We ran HSE06 on r²SCAN geometries on a Ga atom (bonded to 5 O; to 6 O without the defect; 2.25 Å from the defect) at interstitial H (charge -1; as a hydroxyl; nearest metals Ga at 2.2 Å, Ga at 2.3 Å, Ga at 2.6 Å, Zn at 2.7 Å and Ga at 2.8 Å) in a-InGaZnO$_{4}$ (cooling rate 270 K/ps) (remark: such values missed their lab check; a learned potential made the glass; metals trap two of the electrons, and in HSE06 such forms are almost never as stable as charge +1; includes a lasting rearrangement of the glass) and found that its ⁷¹Ga quadrupole coupling constant (C_Q) is 17.6 MHz.